First-principles data

Crystal & System & Functional & Remark & Ionisation energy [eV] \\
\hline
InSbSe3 & 2D form & GGA-PBE & doubtful & 5.82 \\